{"formula": "thermal ALD of Ni on Ni(111) from NiCp(NO), then (CH3)2NNH2", "case": "doses: 10 Pa for 2 s then 100 Pa for 10 s, with 5 s purges", "xc": "a mean-field microkinetic model on optB88-vdW//rev-vdW-DF2 (worse than guessing on published processes)", "remark": "this model missed its lab check; the model has no sink for the precursor's carbon, so any that stays limits growth; no growth of Ni, with solid C favoured; that may be false, as this functional puts deposition too far uphill", "net Ni growth per cycle (100 °C) [atoms/nm²]": 0.00, "net Ni growth per cycle (200 °C) [atoms/nm²]": 0.00, "net Ni growth per cycle (300 °C) [atoms/nm²]": 0.00, "net Ni growth per cycle (400 °C) [atoms/nm²]": 0.00}